{"formula": "N adsorbed on clean Al(100), coverage 6.3 nm⁻²", "case": "1.27 nm^2 surface supercell", "xc": "r²SCAN+rVV10", "remark": "a rebuilt layer, which a real surface needn't reach", "number of broken back bonds per cell": 35}
{"formula": "a-In–Ga–Zn–O with cation ratio In:Ga:Zn = 2:1:3", "case": "O atom (bonded to 1 In and 2 Zn; 3.32 Å from the defect) at an O vacancy (charge 0; the missing O was bonded to 1 Ga and 2 Zn; nearest metals Ga at 1.4 Å, Zn at 1.5 Å, Zn at 2.1 Å, Zn at 3.1 Å and In at 3.5 Å)", "xc": "r2SCAN meta-GGA", "remark": "such values missed their lab check; a learned potential made the glass", "¹⁷O C_Q [MHz]": 6.09, "η (EFG)": 0.43}
{"formula": "short-circuited capacitor of tetragonal P4mm PbZr0.5Ti0.5O3(001) with Rh-terminated RhAl(001) electrodes", "case": "17 cation planes thick, ending in PbO, ordered alloy, CsCl-type RhAl strained to fit the film, abrupt single-domain model", "xc": "r²SCAN+rVV10", "remark": "not checked against measurements; the electrode is strained by up to 5.2%", "zero-field polarization Pz of the local structure in the middle of the film [μC cm⁻²]": 82.4, "electric flux density D at mid-thickness of the film [μC cm⁻²]": 81.7, "εzz at the film center (relative to bulk at the same in-plane lattice) [%]": -0.1}
{"formula": "adsorbed I on CO-precovered (5.7 nm⁻²) Ni-terminated δ-Ni2Si(100) (cell axes ordered b < a < c)", "case": "cell cross-section 1.05 nm^2", "xc": "RPBE//rev-vdW-DF2", "remark": "the same calculation in rev-vdW-DF2 missed its lab check on clean surfaces; the layer rearranges into a higher form than its reference, and a lower one may exist", "energy of adsorption (negative = exothermic) [eV]": -1.83, "change in adsorption energy relative to the clean surface (positive = weaker binding) [eV]": 0.71}
{"formula": "tetragonal P42/nmc Hf0.25Zr0.75O2 with La substituting 12.5% of the cation sites and charge-compensating vacancies on 3.12% of the O sites", "case": "fully relaxed, single Zr21Hf7La4O62 SQS", "xc": "r2SCAN meta-GGA", "remark": "the same calculation in r2SCAN+rVV10 missed its lab check; the polar phase is strongly distorted; the tetragonal cell is distorted, and is tetragonal only on average", "energy difference from the polar Pca2_1 phase, E − E(Pca2_1) [meV per formula unit]": -28.0}
{"formula": "reactant complex of the gas-phase insertion Pt(MeCp)(CH3)3 + SiHCl → Pt(SiHClCH3)(MeCp)(CH3)2", "case": "singlet spin state", "xc": "PBE0-D3(BJ)//ωB97X-D3(BJ)", "remark": "not checked against measurements", "ΔH_298 with respect to the isolated reactants [kJ mol⁻¹]": -36.6}
{"formula": "β-Ga2O3", "sg": "C2/m", "case": "zinc–zinc complex (Zn(Ga)–Zn(Ga)), minimum-energy configuration at every charge state", "xc": "r2SCAN meta-GGA", "remark": "the pair may not be bound; its two charges lie on unlike sites or axes; not checked against measurements", "charge-state transition level (-/2-) referenced to the VBM [eV]": 0.99, "pressure coefficient of the (-1/-2) transition level relative to the valence band maximum [meV/GPa]": 1, "pressure coefficient of the energy separation from the (-1/-2) level up to the CBM [meV/GPa]": 44}
{"formula": "4H-SiC", "case": "magnesium–boron complex (Mg(Si)–B(Si)), kk configuration on Si sites, total magnetic moment 2 μ_B for q = +1 and 3 μ_B for q = 0", "xc": "HISS", "remark": "the spin is unsure; a lower electronic state was found; such values missed their lab check", "full width at half maximum of the emission band at 0 K for electron capture at charge +1 [eV]": 0.31}
{"formula": "diamond cubic Si", "sg": "Fd-3m", "case": "B on Si's site next to Te on Si's site, net spin 0 μB at charge +1 and 1 μB at charge 0", "xc": "r²SCAN + one-dimensional multiphonon theory with HSE06 coupling", "remark": "depends on the cell's size; other routes probably dominate; such values missed their lab check badly, and real capture can be far faster", "σn(T = 300 K) for direct multiphonon capture of an electron at a defect of charge +1 [cm²]": 2.6e-14}
{"formula": "ZrSiO4", "sg": "I41/amd", "case": "interstitial arsenic (As(i)), in the lowest-lying minimum on its diffusion path", "xc": "DFT (PBEsol)", "remark": "a rival form or path lies close; not checked against measurements", "relaxation volume in charge state +3 with the Fermi level at the valence band maximum [Å^3]": 16.9, "ΔV_rel (q = +3, EF = EC) [Å^3]": 29.4}
{"formula": "Y_Hf near the a-HfO2/a-InGaZn4O7 interface", "case": "z = 0.7 Å into a-HfO2 (z = 0 at interface 1), bonding neighbors: 5 O", "xc": "r2SCAN meta-GGA", "remark": "one site in one model; a metastable level in HSE06; involves a charge at which the stack's own anions bond to each other; the same calculation in HSE06 missed its lab check", "E(+1/0) − EV, with EV of amorphous InGaZn4O7 [eV]": 0.61}
{"formula": "cubic BAs", "sg": "F-43m", "case": "Fe on B's site, net spin 5 μB at charge 0 and 4 μB at charge -1", "xc": "DD-r²SCAN", "remark": "the spin is unsure; such values missed their lab check", "Eem for electron capture at q = 0 (vertical, if radiative) [eV]": 1.17, "vertical photoionisation energy for electron release from charge state -1 [eV]": 1.26, "Eem^vert (h⁺ capture, initial q = -1) [eV]": 0.62, "E_abs for hole photoemission to the valence band from q = 0 (vertical) [eV]": 0.71}
{"formula": "low-density a-SiO2", "case": "reaction Si-O + HCl → Si-Cl + H-O of one molecule with one Si-O bond, one site chosen for a low-lying TS, d(Si–O) = 1.62 Å, ∠Si–O–Si = 129°, 4 O on the attacked Si, 2 Si on the leaving O", "xc": "PBE0-D3(BJ) on r²SCAN+rVV10 geometries", "remark": "not checked against measurements; the glass is a bond-switching model", "E(pre-reaction complex) − E(empty glass) − E(free molecule) [eV]": -0.35}
{"formula": "Ru", "sg": "P63/mmc", "case": "interstitial H paired with Mn substituting for Ru, 96-site supercell, pair separation 1.91 Å, 4 common host neighbors, H coordinated by 5 Ru", "xc": "r2SCAN meta-GGA", "relaxation volume difference ΔΩ_rel (pair minus sum of isolated defects) [Å^3]": -0.2, "largest shift in position of any host atom [Å]": 0.04, "q_Bader(Mn) [e]": 0.71, "closest Mn-Ru contact [Å]": 2.60, "distance of the manganese atom from its nominal lattice position [Å]": 0.06, "q_Bader(H) [e]": -0.25}
{"formula": "Ti", "sg": "P63/mmc", "case": "palladium on a lattice site (Pd(Ti))", "xc": "RPBE on r²SCAN geometries", "remark": "not checked against measurements", "Pd defect formation energy (reference: elemental bulk Pd) [eV]": -0.83}
{"formula": "wurtzite InN", "sg": "P63mc", "case": "Ca on In's site, with the pure elements as reservoirs", "xc": "HSE06 hybrid DFT", "remark": "an unsure finite-size correction; not checked against measurements", "formation energy with the Fermi level at midgap [eV]": 0.14, "favored charge state for the Fermi level at the gap center [e]": -1, "formation energy E_f of the defect with charge 0 for a Fermi level at the top of the valence band [eV]": 0.39, "formation energy E_f of the defect with charge -1 for a Fermi level at the top of the valence band [eV]": 0.48}